## Ba4Ag8SnBiAs6 (space group I-42m)
r²SCAN results
mixing energy relative to Ba2Ag4BiAs3 and Ba2Ag4SnAs3 in the P-4m2 structure: 1.943 meV atom⁻¹